Calculated properties

crystal	space group	system	theory	remark	result	observed
BN	#187	+2% biaxial strain in the (0001) plane	rev-vdW-DF2	-	minimum optical phonon frequency ω_min at the Γ point (imaginary modes negative) 56.16 cm⁻¹	-
MnBi2S4	-	freestanding sheet	HSE06	-	VBM depth below vacuum 6.20 eV	-
W2MoS3Se3	-	freestanding sheet, -1.2% uniaxial strain in its plane, at right angles to a shortest lattice vector	HSE06@PBE	doubtful	VBM depth below vacuum 5.46 eV	-
antifluorite Na2O	-	-2.4% uniaxial strain along [111]	PBE	-	total energy per atom referenced to zero strain 1.784 meV atom⁻¹; σ (uniaxial, tension positive) -1.590 GPa	-
Sn3Si5	#156	-	PET-MAD-S 1.6 (machine-learned potential)	-	E_form 0.21 eV per atom	-
hexagonal Na3Sb	#194	at 1.5 GPa	HSE06@PBE	-	theoretical energy gap 1.22 eV	Na3Sb (α, P63/mmc) at ambient pressure: band gap 1.1 eV
Al4TeSe2S	#156	-	PBE+D3(BJ)	-	hole effective mass (harmonic mean over directions) 0.309 m₀; G_VRH 18.59 GPa; Young's modulus (Voigt–Reuss–Hill average) 46.33 GPa; elastic constant C11 90.24 GPa; elastic constant C12 23.64 GPa	-
Al6C3As2	R-3m	-	PBE+D3(BJ)	doubtful: it includes the strain energy of another functional's geometry	E_form -0.02 eV per atom	-
Zr4CoCu	#97	-	MACE-MPA-0 (machine-learned potential)	without LO-TO splitting	highest optical phonon frequency at Γ 197 cm⁻¹	-
Ta	Im-3m	at 8 GPa	PBEsol	-	density of electronic states g(E) within roughly 0.2 eV on either side of the Fermi level 1.256 states/eV per atom; mean Fermi velocity ⟨vF⟩ 6.419 10⁵ m/s; melting temperature Tm 3366 K	Ta (Im-3m) at ambient pressure: melting point 3000 °C (monofilament)
CuFeC2O6	R-3	-	r2SCAN+rVV10	-	V/N 9.3 Å³ per atom	-
AgCuCl2	P3m1	-	PBE	-	hole effective mass (harmonic mean over directions) 0.837 m₀	-